CoSi2 [Fm-3m], free-standing 1.23 nm thick (111) film, 12 atomic layers, both faces Si-terminated and cut 0.77 Å above the next Co layer, with 8.2 Cl atoms/nm² adsorbed in an ordered layer on the top face
functional: r2SCAN
electronic density of states D(E_F) per atom of the conducting material: 0.386 states/(eV atom)